{"formula": "β-phase Si3N4(0001) with NH2 at 6.0 and NH at 6.0 per nm², following replacement of 6.0 NH2 per nm² with Cl", "case": "one impact of a neutral 50 eV Ar atom, incident along the normal, on a line that passes 0.08 Å from H 0.7 Å above the top and 0.49 Å from N 0.1 Å below the top, slab at 0 K", "xc": "PBEsol on r2SCAN geometries", "remark": "not checked against measurements; a longer run might end differently; one trajectory, not a mean", "E(relaxed slab) + E(departed species at rest) − E(initial slab) − E(free projectile) [eV]": 9.69}
{"formula": "H/Si(100)-(2×1) (two H per dimer, one on each atom)", "case": "one impact of a neutral 50 eV Ar atom, incident at 75° from the normal, on a line that passes 1.98 Å from H 1.4 Å above the top and 1.01 Å from H 1.4 Å above the top, slab at 0 K", "xc": "DFT-r2SCAN", "remark": "not checked against measurements; a longer run might end differently; one trajectory, not a mean", "E(relaxed slab) + E(departed species at rest) − E(initial slab) − E(free projectile) [eV]": 2.51}
{"formula": "pristine amorphous Al2O3 surface", "case": "one impact of a neutral 25 eV Ar atom, incident along the normal, aimed at a point 0.1 Å from the highest Al atom, on a line that passes 0.10 Å from Al 0.5 Å below the top and 1.69 Å from O at the top, slab at 0 K", "xc": "PBEsol on r2SCAN geometries", "remark": "not checked against measurements; one trajectory, not a mean; a learned potential made the glass", "E(relaxed slab) + E(departed species at rest) − E(initial slab) − E(free projectile) [eV]": 0.36}
{"formula": "Cl-covered Si0.5Ge0.5(100)(2×1) (two Cl per dimer, one on each atom)", "case": "one impact of a neutral 50 eV Kr atom, incident along the normal, on a line that passes 0.53 Å from Cl 2.0 Å above the top and 1.22 Å from Ge at the top, slab at 0 K", "xc": "RPBE on r2SCAN geometries", "remark": "not checked against measurements; the slab is thin for this impact; a longer run might end differently; one trajectory, not a mean", "E(relaxed slab) + E(departed species at rest) − E(initial slab) − E(free projectile) [eV]": 4.90}
{"formula": "α-quartz SiO2(0001) with 9.7 geminal silanols per nm², after 6.3 exchanges per nm² of OH for F", "case": "one impact of a neutral 50 eV Ar atom, incident along the normal, on a line that passes 0.42 Å from F at the top and 1.70 Å from H 0.1 Å below the top, slab at 0 K", "xc": "RPBE on r2SCAN geometries", "remark": "not checked against measurements; a longer run might end differently; one trajectory, not a mean", "E(relaxed slab) + E(departed species at rest) − E(initial slab) − E(free projectile) [eV]": 0.22}